Crystal & Space group & Case & Functional & Remark & Result \\
\hline
ScRhSi2 & Pnma & electrons & r2SCAN+SOC & The undoped crystal's own electrons and holes change the coefficient by 10 μV/K or more up to 10²¹ per cm³ at 300 K, up to 10²¹ at 600 K and up to 10²¹ at 900 K, and the second set's often at heavier doping and lower temperature too. Those values, of which some even have their sign reversed, hang on the overlap, and on giving electrons and holes the same relaxation time. HSE06 gives these bands no gap & Seebeck coefficient at 900 K (doping 1e+18 per cm³) 9 μV/K; Seebeck coefficient at 900 K (doping 1e+19 per cm³) 10 μV/K; Seebeck coefficient at 900 K (doping 1e+20 per cm³) 10 μV/K; Seebeck coefficient at 900 K (doping 1e+21 per cm³) 9 μV/K \\
La$_{2}$FeGeO$_{6}$ & P$\bar{1}$, #2 & - & r2SCAN+U & - & rms displacement at 298 K (La, a) 0.079 Å; rms displacement at 298 K (La, b) 0.080 Å; rms displacement at 298 K (La, c) 0.079 Å; rms displacement at 298 K (Fe, a) 0.070 Å; rms displacement at 298 K (Fe, b) 0.069 Å; rms displacement at 298 K (Fe, c) 0.070 Å \\